DFT results

When R8 germanium is calculated with Tersoff (force field), the lowest optical phonon frequency at Γ (imaginary shown as negative) is 59.49 1/cm.
We ran GFN1-xTB (tight binding) on orthorhombic ordered Si0.5Sn0.5 (Fmmm) (under biaxial strain of -3.6% in the (010) plane) (remark: doubtful: it relaxed to a cell whose proportions differ from the given one's by over 8%) and found that its energy difference ΔE with respect to the unstrained lattice is 20.96 meV atom⁻¹ and its average of the two in-plane principal stresses (tension taken as positive) is -3.648 GPa.
When Mo2FeB2 (Pmc21) is calculated with DFT (PBE), the a-axis length is 3.154 Å, the unit-cell edge length b is 5.779 Å and the length of lattice vector c is 5.752 Å.
We ran DFT (PBEsol) on HfTi3O8 (Cmmm) (+1% biaxial strain in the (001) plane) and found that its lowest optical phonon frequency at Γ (imaginary shown as negative) is -92.45 1/cm, its orientationally averaged electronic relative permittivity εr,∞ is 6.986 and its long-wavelength index of refraction (isotropic average) is 2.643.
When Ga2PAs (Pmn21) (+2.4% uniaxial strain along [010], other dimensions held) is calculated with DFT (PBEsol), the calculated direct band gap is 0.780 eV. Experiment gives GaP0.5As0.5 (alloy, F-43m) a smallest direct gap of 2.04 eV (polycrystal, 1e+17 carriers per cm³, 300 K, electroreflectance).
We ran DFT (PBE) on orthorhombic ordered Hf0.25Zr0.75N (Cmmm) (under biaxial strain of -0.8% in the (010) plane) and found that its first-shell Zr bond distance (max.) is 2.335 Å and its strain perpendicular to the (010) plane is 0.308 %.
When a two-dimensional (2D) nanosheet of ordered TiSSe0.5Te0.5 is calculated with HSE06 hybrid DFT, the calculated energy band gap is 0.00 eV.
We ran PET-MAD-S 1.6 (machine-learned potential) on GaAlAs2 (Pmn21) and found that its volume per atom is 22.9 Å3/atom.